r2SCAN meta-GGA run on MgHgSi2P4 (I-4) finished: electron effective mass = 0.27 m0
r2SCAN meta-GGA run on CuSiPS (R3m) finished: electron effective mass = 0.33 m0
DFT (PBEsol) run on InGa3AlN5 (No. 44) finished: electron effective mass = 0.16 m0
vdW-DF3-opt1 run on SrSc2S2Se2 (No. 66) finished: electron effective mass = 0.79 m0
r2SCAN meta-GGA run on CaBi2SnO6 (No. 146) finished: electron effective mass = 0.93 m0
r²SCAN+rVV10 run on Ca2SiGe3O10 (No. 2) finished: electron effective mass = 0.37 m0
TASK run on HfSn4S3Se7 (No. 156) finished: electron effective mass = 0.64 m0
r²SCAN+rVV10 run on GeSnS2 (Amm2) finished: electron effective mass = 0.20 m0
DFT-LDA run on PbB2S4 (No. 97) (remark: doubtful) finished: electron effective mass = 0.67 m0
r2SCAN meta-GGA run on Na4CaSb2 (No. 166) finished: electron effective mass = 0.13 m0
DFT-LDA run on Rb3GaP2O8 (No. 12) finished: electron effective mass = 0.51 m0
r2SCAN meta-GGA run on ScGaAl2N4 (No. 6) finished: electron effective mass = 0.29 m0
mBJ run on GaB2N2P (I-4m2) finished: electron effective mass = 0.49 m0
r2SCAN meta-GGA run on Ba2Cd4P2SbAs (No. 107) finished: electron effective mass = 0.20 m0
DFT (PBEsol) run on SrN3Br (No. 11) finished: electron effective mass = 1.08 m0
DFT-LDA run on NaAgPtF6 (P312) (remark: doubtful) finished: electron effective mass = 2.66 m0
r2SCAN meta-GGA run on BaAs2B2O7 (R32) finished: electron effective mass = 0.90 m0
HSE06 hybrid DFT run on half-Heusler VCoSn finished: electron effective mass = 1.28 m0
DFT-LDA run on AsTeCl (No. 186) finished: electron effective mass = 0.17 m0
MS1 run on BaSr3Li3AgAs4 (No. 8) (remark: doubtful) finished: electron effective mass = 0.40 m0
r2SCAN meta-GGA run on K2SrOsO6 (No. 225) finished: electron effective mass = 0.87 m0
r2SCAN meta-GGA run on InAl3AsSb3 (R3m) finished: electron effective mass = 0.09 m0
r2SCAN meta-GGA run on Li2SnMg2Te4 (C2/m) (remark: doubtful) finished: electron effective mass = 0.60 m0
DFT (PBEsol) run on Zn2OS (I-42d) finished: electron effective mass = 0.15 m0